DFT results

Q: What does PBE give for a neutral Al monovacancy in AlAs (aluminium arsenide) (Al-rich environment, 32 atoms per supercell) (remark: doubtful: it includes the strain energy of another functional's geometry)?
A: The formation enthalpy is 3.94 eV.

Q: What does PET-MAD-S 1.6 (machine-learned potential) give for a neutral Zr monovacancy (site 1 of 2) in HfZr2TiN4 [Pmm2, #25] (32-atom simulation cell, with respect to the elemental phases)?
A: The formation enthalpy is 4.81 eV.

Task: estimate the WC result for neutral Zr on the Ti site (site 1 of 2) in HfZrTi2O8 [Pm, #6] (24-atom simulation cell, with respect to the elemental phases) (remark: doubtful: it includes the strain energy of another functional's geometry).
Answer: formation enthalpy -0.86 eV

Task: estimate the PBE result for a neutral Si vacancy in Ge2SiN4 [Cc] (28-atom cell, from the pure elements).
Answer: formation enthalpy 9.56 eV

Task: estimate the r2SCAN result for a neutral Mo monovacancy in VMoN2 [P6_3/mmc, #194] (32-atom simulation cell, with respect to the elemental phases).
Answer: formation enthalpy 2.32 eV

Q: What does r2SCAN+rVV10 give for a neutral Se vacancy (site 2 of 2) in Bi3Te2Se [P3m1] (36-atom cell, from the pure elements) (remark: doubtful: it includes the strain energy of another functional's geometry)?
A: The formation enthalpy is 2.01 eV.

Task: estimate the PBE result for a neutral Te monovacancy in CdZnSeTe [R3m, #160] (28-atom simulation cell, with respect to the elemental phases).
Answer: formation enthalpy 2.67 eV

Q: What does r2SCAN give for neutral interstitial H in TiNbAl6 [C2/m, #12] (24-atom simulation cell, with respect to the elemental phases) (remark: doubtful: it includes the strain energy of another functional's geometry)?
A: The formation enthalpy is 0.39 eV.

Task: estimate the r2SCAN result for neutral interstitial H in rock-salt scandium monophosphide [Fm-3m, #225] (Sc-rich environment, 32 atoms per supercell) (remark: doubtful: it includes the strain energy of another functional's geometry).
Answer: formation enthalpy 0.79 eV

Q: What does PBEsol give for a neutral Ti-on-Ru antisite in B2 TiRu [Pm-3m] (32-atom cell, Ti-rich) (remark: doubtful: it includes the strain energy of another functional's geometry)?
A: The formation enthalpy is 0.18 eV.

Task: estimate the PBEsol result for a neutral Sn monovacancy in K4SnTe4 [P-43m, #215] (36-atom simulation cell, with respect to the elemental phases).
Answer: formation enthalpy 3.48 eV

Q: What does PBE give for a neutral O monovacancy (site 2 of 4) in Ruddlesden–Popper Li2SrNb2O7 [Cmcm, #63] (24-atom simulation cell, with respect to the elemental phases)?
A: The formation enthalpy is 5.47 eV.

Task: estimate the PBE result for neutral Ga on the Al site in Ga2AlN3 [Cmc2_1, #36] (24-atom simulation cell, with respect to the elemental phases) (remark: doubtful: it includes the strain energy of another functional's geometry).
Answer: formation enthalpy 1.99 eV

Task: estimate the r2SCAN result for a neutral Ge-on-Pd antisite in PdNiGeSi [P21/m] (32-atom cell, from the pure elements) (remark: doubtful: it includes the strain energy of another functional's geometry).
Answer: formation enthalpy 2.73 eV

Task: estimate the r2SCAN result for a neutral Co monovacancy in TiCoSi [P31m, #157] (27-atom simulation cell, with respect to the elemental phases).
Answer: formation enthalpy 2.37 eV

Task: estimate the LDA result for neutral interstitial O in schiavinatoite (BNbO4) (36-atom simulation cell, with respect to the elemental phases) (remark: doubtful: it includes the strain energy of another functional's geometry).
Answer: formation enthalpy 2.59 eV